DFT results

| compound | symmetry | theory | remark | alloy formation enthalpy from the I4/mmm parent compounds Rh4Cu5 and Rh4Ag5 [meV atom⁻¹] |
|---|---|---|---|---|
| Ag3Cu2Rh4 | Immm | SOGGA | doubtful: it includes the strain energy of another functional's geometry | 36.16 |